First-principles data

1. B6 Cr1 In1 O18 Sr6 (space group R-3, #148): r²SCAN+U shifted to the HSE06 gap refractive index in the long-wavelength limit 1.74, electronic dielectric constant 3.01, refractive index at 589 nm 1.75, long-wavelength birefringence 0.020, birefringence value (Δn) at λ = 589 nm 0.022, Vd 60
2. Co2 Cr1 Ga1 (space group P4/mmm, #123): r²SCAN number of electrons in occupied 3d states per Co atom 7.9, occupied Co 3d band centre relative to EF -2.00 eV, number of electrons in occupied 3d states per Cr atom 5.1, occupied Cr 3d band centre relative to EF -2.08 eV, number of electrons in occupied 4s states per Ga atom 1.1, occupied Ga 4s band centre relative to EF -7.54 eV
3. Pd2 Yb5 (space group C2/c, #15): r²SCAN plasma frequency ωp 1.77 eV, r.m.s. Fermi speed 2.06 ×10⁵ m/s, product of resistivity and mean free path 35.3 ×10⁻¹⁶ Ω m², minimum plasma energy ħω_p 1.56 eV, ħω_p (max) 2.09 eV, resistivity–mean free path product along the best axis 26.1 ×10⁻¹⁶ Ω m²
4. Ba7 Bi3 O2 (space group I4/mmm, #139): r²SCAN+rVV10 modulus of rigidity 19.1 GPa, E-modulus 49.2 GPa, Poisson coefficient 0.28, mass density 6.44 g/cm³, K 37.6 GPa, A^U 0.17
5. MgCuAuIn (space group F-43m): r²SCAN theoretical band-gap energy (incl. SOC) 0.00 eV
6. UNi5 (space group F-43m): r²SCAN plasma frequency ωp 1.83 eV, r.m.s. Fermi speed 1.53 ×10⁵ m/s, product of resistivity and mean free path 27.0 ×10⁻¹⁶ Ω m², transport spin polarisation -13 %
7. C8H8S4 (space group P21/c): r²SCAN+rVV10 shifted to the HSE06 gap refractive index at 589 nm at 19° to the c axis 1.94, refractive index nb at 589 nm 2.26, n (λ = 589 nm, E at 31° to a) 2.37
8. Al7 Au2 Mg3 (space group R-3m, #166): r²SCAN D(EF) with spin-orbit interaction 0.30 per eV per atom
9. KGaH4 (space group P42/nmc): r²SCAN mh (∥ ab) 1.6 mₑ, hole eff. mass (c direction) 9.0 mₑ
10. Ni2 Pt3 Zn1 (space group P4/mmm, #123): r²SCAN interband contribution to ε2 at 3 eV 12, interband contribution to ε2 at 5 eV 5.8
11. Al8 Ga2 Pd3 (space group Cmmm, #65): r²SCAN plasma frequency ωp 4.11 eV, r.m.s. Fermi speed 7.68 ×10⁵ m/s, product of resistivity and mean free path 23.5 ×10⁻¹⁶ Ω m², minimum plasma energy ħω_p 3.65 eV, ħω_p (max) 4.56 eV, resistivity–mean free path product along the best axis 19.8 ×10⁻¹⁶ Ω m²
12. Nb1 O4 Rh1 (space group P2/c, #13): r²SCAN theoretical direct band gap 0.91 eV